When the sodium rhodium copper hydride Na<sub>2</sub>RhCuH<sub>6</sub> (P-3m1) is calculated with r²SCAN, the calculated VBM–CBM gap is 0.83 eV. When CsLaPo<sub>2</sub> (R-3m) is calculated with r2SCAN+rVV10, the valence-band hole effective mass within the ab plane is 0.50 m₀ and the c-axis hole effective mass is 2.4 m₀. We ran r²SCAN on CaCuSiO<sub>4</sub>·H<sub>2</sub>O (P2<sub>1</sub>/c) and found that its ∂E<sub>g</sub>/∂p is 12.4 meV/GPa, its calculated hydrostatic deformation potential of the gap (dE_g/dlnV) is -1.17 eV, its calculated volume deformation potential of the minimum direct band gap is -1.22 eV, its log-log slope of magnetic moment versus volume is -0.05 and its bulk modulus under hydrostatic loading is 94.2 GPa. When MgAu4 (Imma) is calculated with r²SCAN, the zz component of the Mg electric-field-gradient tensor in its principal axis system is 0.87 ×10²¹ V/m², the EFG asymmetry parameter η at the Mg site is 0.04, the magnitude of the Mg quadrupole coupling constant is 4.20 MHz and the max. NQR freq. (Mg) is 1.26 MHz. When intermetallic Pd<sub>2</sub>AuAl<sub>3</sub> (P4/mmm) is calculated with r²SCAN, the plasma frequency is 7.64 eV, the RMS Fermi velocity is 11.8 ×10⁵ m/s, the product of resistivity and mean free path is 10.1 ×10⁻¹⁶ Ω m², the lowest plasma frequency ω<sub>p</sub> is 7.14 eV, the maximum Drude plasma frequency is 7.88 eV and the ρ × λ (best axis) is 9.65 ×10⁻¹⁶ Ω m². We ran r2SCAN+rVV10 on the strontium zirconium selenide Sr<sub>2</sub>ZrSe<sub>4</sub> (Pbam) and found that its E<sub>f</sub> is -2.00 eV atom⁻¹. When BaCaPt8B2 (P6/mmm) is calculated with r²SCAN, the Im ε<sub>inter</sub> at ħω = 0.5 eV is 36, the Im ε<sub>inter</sub> at ħω = 0.75 eV is 35, the Im ε<sub>inter</sub> at ħω = 1 eV is 34, the Im ε<sub>inter</sub> at ħω = 1.25 eV is 32, the Im ε<sub>inter</sub> at ħω = 1.5 eV is 33 and the Im ε<sub>inter</sub> at ħω = 2 eV is 21. When intermetallic Y<sub>4</sub>ScMg<sub>5</sub> (P4/mmm) is calculated with r²SCAN, the Y-4d N(E<sub>F</sub>) per eV per Y atom is 1.37 and the Sc-3d N(E<sub>F</sub>) per eV per Sc atom is 1.51. We ran r2SCAN+U shifted to the HSE06 gap on MnSn(PO<sub>4</sub>)<sub>2</sub> (P2<sub>1</sub>/m) and found that its optical absorption edge at 1 μm⁻¹ (direct transitions only) is 4.22 eV, its calculated absorption onset relative to the band gap is 1.19 eV, its optical absorption edge at 10 μm⁻¹ (direct transitions only) is 6.46 eV, its coefficient of direct absorption for 589 nm light is 0.00 per μm and its ideal solar cell efficiency for a 0.5 μm thick absorber with direct absorption only is 1.0 %. We ran r2SCAN+U+rVV10 on the potassium tin vanadium chloride KSn<sub>2</sub>VCl<sub>8</sub> (P-1) and found that its m<sub>h</sub>* at 21° from [11−1] is 2.0 m₀, its m<sub>h</sub>* at 9° from [111] is 3.2 m₀ and its effective hole mass along a direction tilted 25° from the normal to the b–c plane is 7.3 m₀. When Cs2SrNpO6 (Fm-3m) is calculated with r²SCAN, the density of states at the Fermi level is 1.06 per eV per atom. When intermetallic CaYAgZn (P4mm) is calculated with r²SCAN, the density of states at the Fermi level is 0.61 per eV per atom. We ran r²SCAN on intermetallic Pd<sub>4</sub>Pt (R-3m) and found that its log-log slope of magnetic moment versus volume is 1.51 and its bulk modulus under hydrostatic loading is 199 GPa. When intermetallic La<sub>5</sub>Al<sub>2</sub>Sn<sub>5</sub> (C2/m) is calculated with r²SCAN, the elastic constant C<sub>11</sub> is 120 GPa, the elastic constant C<sub>12</sub> is 41.9 GPa, the elastic constant C<sub>13</sub> is 28.8 GPa, the elastic constant C<sub>22</sub> is 108 GPa, the elastic constant C<sub>23</sub> is 40.5 GPa and the elastic constant C<sub>33</sub> is 74.5 GPa. When C<sub>13</sub>H<sub>9</sub>AuCl<sub>3</sub>N (P-1) is calculated with r2SCAN+rVV10, the N 2p electron count per atom (filled states) is 3.5, the centre of gravity of the occupied N 2p states with respect to the top of the valence band is -5.69 eV, the H 1s electron count per atom (filled states) is 0.7, the centre of gravity of the occupied H 1s states with respect to the top of the valence band is -5.74 eV, the Au 5d electron count per atom (filled states) is 9.0 and the centre of gravity of the occupied Au 5d states with respect to the top of the valence band is -4.33 eV. When the sodium indium uranium chloride NaInUCl<sub>6</sub> (P-31c) is calculated with r2SCAN+U, the local magnetic moment on U is 1.89 μB. When C18H32CuN2O8P2 (P-1) is calculated with r2SCAN+rVV10, the electron density-of-states effective mass is 7.7 m₀, the effective DOS N<sub>c</sub> (T = 300 K) is 5.3e+20 cm^-3, the ΔE to next CB (same spin) is 0.18 eV, the exchange splitting between the conduction band minima of the two spin channels is 0.20 eV, the density-of-states mass m<sub>d</sub>* for holes is 12 m₀ and the VB effective density of states at 300 K is 1e+21 cm^-3. We ran r²SCAN on the calcium cadmium palladium oxide Ca<sub>3</sub>Cd<sub>3</sub>PdO<sub>8</sub> (R-3m) and found that its Cd 4d electron count per atom (filled states) is 9.9, its centre of gravity of the occupied Cd 4d states with respect to the top of the valence band is -6.66 eV, its Pd 4d electron count per atom (filled states) is 7.9, its centre of gravity of the occupied Pd 4d states with respect to the top of the valence band is -3.37 eV, its O 2p electron count per atom (filled states) is 5.2 and its centre of gravity of the occupied O 2p states with respect to the top of the valence band is -2.08 eV. When Y<sub>4</sub>As<sub>3</sub>Te (Pmmm) is calculated with r2SCAN+rVV10, the mean Bader atomic volume of yttrium is 15.9 Å3, the mean Bader atomic volume of arsenic is 34.3 Å3 and the mean Bader atomic volume of tellurium is 37.7 Å3. When MgAg3Al3 (R-3) is calculated with r²SCAN, the mean Bader effective charge Q<sub>B</sub> of Mg is 1.58 e, the mean Bader effective charge Q<sub>B</sub> of Ag is -1.54 e and the mean Bader effective charge Q<sub>B</sub> of Al is 1.02 e. We ran r2SCAN+rVV10 on the thallium copper thorium telluride Tl<sub>2</sub>Cu<sub>2</sub>ThTe<sub>4</sub> (C2/m) and found that its electron effective mass along a direction 7° from [001] is 0.35 m₀, its electron effective mass along b is 0.51 m₀ and its effective electron mass at 7° to the a* axis is 2.8 m₀. When intermetallic CaLaCuZn (F-43m) is calculated with r²SCAN, the first-neighbor distance r(Ca–Cu) is 3.16 Å, the first-neighbor distance r(Ca–Zn) is 3.16 Å and the first-neighbor distance r(La–Cu) is 3.16 Å. We ran r2SCAN+rVV10 on C<sub>19</sub>H<sub>14</sub>ClCuN<sub>3</sub>O (P-1) and found that its mean Bader atomic volume of nitrogen is 13.0 Å3, its mean Bader atomic volume of hydrogen is 6.5 Å3, its mean Bader atomic volume of copper is 11.0 Å3, its mean Bader atomic volume of carbon is 10.8 Å3, its mean Bader atomic volume of oxygen is 15.1 Å3 and its mean Bader atomic volume of chlorine is 31.9 Å3. When the strontium chromium titanium oxide Sr<sub>2</sub>CrTiO<sub>6</sub> (C2/m) is calculated with r2SCAN+U, the shear modulus μ is 111 GPa, the Young's modulus of elasticity is 279 GPa, the Poisson's coefficient ν is 0.25, the mass per unit volume is 5.34 g/cm³, the bulk modulus under hydrostatic loading is 188 GPa and the elastic anisotropy index Aᵁ is 0.06. When NpSe<sub>4</sub>Cl<sub>6</sub> (P-1) is calculated with r2SCAN+rVV10, the mean Bader atomic volume of neptunium is 18.2 Å3, the mean Bader atomic volume of selenium is 26.2 Å3 and the mean Bader atomic volume of chlorine is 31.9 Å3. We ran r²SCAN on intermetallic La<sub>4</sub>Mg<sub>3</sub>Fe<sub>2</sub> (P2/m) and found that its shortest Fe–Fe bond length is 2.24 Å, its first-neighbor distance r(La–Fe) is 2.94 Å, its first-neighbor distance r(Mg–Fe) is 3.20 Å and its shortest Mg–Mg bond length is 3.25 Å. We ran r2SCAN shifted to the HSE06 gap on CuSbAsO<sub>6</sub> (C2/c) and found that its optical absorption edge at 1 μm⁻¹ (direct transitions only) is 3.73 eV, its calculated absorption onset relative to the band gap is 0.12 eV, its optical absorption edge at 10 μm⁻¹ (direct transitions only) is 4.35 eV, its coefficient of direct absorption for 589 nm light is 0.00 per μm and its ideal solar cell efficiency for a 0.5 μm thick absorber with direct absorption only is 0.5 %. When the bismuth americium oxide BiAmO<sub>3</sub> (C2/m) is calculated with r²SCAN, the mean Bader atomic volume of bismuth is 23.3 Å3, the mean Bader atomic volume of americium is 18.2 Å3 and the mean Bader atomic volume of oxygen is 14.4 Å3. When YCo<sub>2</sub>AsN (Cmcm) is calculated with r²SCAN, the mean atomic volume is 13.3 Å^3/atom. We ran r²SCAN on intermetallic RuRh<sub>2</sub>Pd (R-3m) and found that its zz component of the Pd electric-field-gradient tensor in its principal axis system is 2.30 ×10²¹ V/m², its EFG asymmetry parameter η at the Pd site is 0.00, its magnitude of the Pd quadrupole coupling constant is 36.7 MHz and its max. NQR freq. (Pd) is 11.0 MHz. We ran r²SCAN on the strontium europium molybdenum oxide Sr<sub>2</sub>EuMoO<sub>6</sub> (C2/m) and found that its E<sub>f</sub> is -2.89 eV atom⁻¹. When the 119Sn Mössbauer spectrum of Sr3Ir4Sn13 (Pm-3n) is calculated with r²SCAN, the mean IS (vs. CaSnO<sub>3</sub> or SnO<sub>2</sub>) is 2.16 mm/s.